We ran DFT-HSE06 on Co$_{3}$NiAl$_{4}$ intermetallic (space group #229) (remark: doubtful) and found that its formation energy is -0.60 eV per atom.

We ran rSCAN on the magnesium hafnium oxide MgHfO$_{3}$ (space group #161) and found that its formation energy is -3.56 eV per atom.

When NiCu (space group Pmma) is calculated with mBEEF (remark: doubtful: it includes the strain energy of another functional's geometry), the formation energy is 0.09 eV per atom.

When NbSiSb (space group P4/nmm) is calculated with PET-MAD-S 1.6 (machine-learned potential), the formation energy is -0.45 eV per atom.

We ran DFT-HSE06 on the tantalum zirconium titanium silicide Ta$_{4}$Zr$_{3}$TiSi$_{4}$ (space group #12) and found that its formation energy is -0.44 eV per atom.

We ran OFR2 on the yttrium palladium telluride Y$_{2}$PdTe (space group #160) and found that its formation energy is -1.12 eV per atom.

When ordered Mo$_{0.625}$W$_{0.375}$ (space group #123) is calculated with PET-OMAD-S (machine-learned potential), the formation energy is 0.00 eV per atom.

When the potassium copper selenide KCu$_{3}$Se$_{2}$ (space group #164) is calculated with DFT (LDA), the formation energy is -0.35 eV per atom.

When Cs2 F1 Rb1 Te1 (space group #123) is calculated with DFT-PBEsol, the formation energy is -1.69 eV per atom.

When In1 O8 Rh2 Sc1 Zn2 (space group #12) is calculated with DFT-HSE06, the formation energy is -1.74 eV per atom.

When Br1 Cd2 Cl5 Li2 (space group #1) is calculated with DFT-r2SCAN, the formation energy is -1.60 eV per atom.

Measurements on Cu3Zn (phase not stated) find a formation enthalpy of -30.1 kJ/mol (298 K). We ran rMS-RPBEl on Cu$_{3}$Zn intermetallic (space group #187) and found that its formation energy is -0.02 eV per atom.